In3Ir in P4_2/mnm, no. 136 was studied in r2SCAN, where its ρ_calc equals 9.91 g/cm3, its decomposition energy (negative if stable) equals -36 meV atom⁻¹, its cohesive energy of the solid equals 3.85 eV atom⁻¹ and its total DOS at the Fermi energy equals 0.19 per eV per atom.

RbPb2Br5 in I4/mcm was studied in r2SCAN+rVV10, where its total magnetic moment per atom equals 0.00 Bohr magnetons per atom.

Within r2SCAN, osmium disilicide in Cmce, no. 64 is found to have a ρ_calc of 9.66 g/cm3, a decomposition energy (negative if stable) of -105 meV atom⁻¹ and a cohesive energy of the solid of 6.30 eV atom⁻¹. Experiment gives OsSi2 (Cmce) a density of 9.66 g/cm³ (orthorhombic).

Within r2SCAN+U, Fe2LaBaO6 in P4/mmm, no. 123 is found to have a formation energy from the elements of -2.52 eV atom⁻¹.

Within r2SCAN, calcium superoxide in P4/mmm, no. 123 is found to have a min(E_non-FM) − E_FM of -18 meV per magnetic atom.

VMnLiO5 in R32, no. 155 was studied in r2SCAN+U, where its maximum on-site magnetic moment equals 2.48 μB, its magnetic polarization J equals 0.00 T and its min(E_non-FM) − E_FM equals -1 meV per magnetic atom.

GaPdMn in P6_3/mmc, no. 194 was studied in r2SCAN, where its formation energy from the elements equals -0.49 eV atom⁻¹.

cesium hexafluorozirconate in P-3m1, no. 164 was studied in r2SCAN, under hydrostatic pressure, where its bulk modulus from hydrostatic compression equals 25 GPa.

AlCoSb2Se6 in P2_1/m, no. 11 was studied in r2SCAN+rVV10, where its total magnetic moment per atom equals 0.00 Bohr magnetons per atom.

Within r2SCAN+rVV10, TiIn2Br6 in P4/mnc, no. 128 (gap: HSE06, wavelength: 589, thickness: 500) is found to have a calculated Kane energy at the minimum direct band gap of 0.10 eV.

Within HSE06, ZnBe2N2 in I-4m2 is found to have a formation energy from the elements of -0.72 eV atom⁻¹.

Within r2SCAN, Ga2CuSr2O7 in P-42_1m, no. 113 is found to have a ρ_calc of 4.64 g/cm3, a decomposition energy (negative if stable) of 160 meV atom⁻¹ and a cohesive energy of the solid of 4.72 eV atom⁻¹.

Within HSE06, CoVO3 in Cmcm is found to have a calculated E_g^dir of 3.48 eV.

ottemannite tin sesquisulfide was studied in r2SCAN+rVV10, where its ρ_calc equals 4.67 g/cm3, its decomposition energy (negative if stable) equals -1 meV atom⁻¹ and its cohesive energy of the solid equals 3.75 eV atom⁻¹. Experimentally, Sn2S3 (Pnma) has a density of 4.87 g/cm³ (ottemannite, synthetic).

Within HSE06, cotunnite lead chloride is found to have a formation energy from the elements of -1.23 eV atom⁻¹. In the lab, PbCl2 (Pnma) shows a formation enthalpy of -359.6 kJ/mol (PbCl2 structure).

VCdF4 in P2/c, no. 13 was studied in r2SCAN+U, where its total magnetic moment per atom equals 0.00 Bohr magnetons per atom.